Calculated properties

r2SCAN+rVV10 predicts that a surface Ti atom (bonded to 5 O, and to O of the adsorbate; 1.0 Å below the adsorbate-free surface's top heavy atom) beside the adsorbed product of the step MeOH → OMe* + H* (MeOH dissociates at a bond to H) on bare rutile TiO2(110) (coverage 0.87 per nm²) (remark: the product may have lower forms) has a shortest bond length Ti-O of 1.96 Å, a longest bond length Ti-O of 2.23 Å and a bond length Ti-O (to the adsorbate) of 1.80 Å.